Formula, Symmetry, Functional, Mean atomic volume [A^3/atom]
PbTiSe3, Pm-3m, PET-MAD-S 1.6 (machine-learned potential), 24.8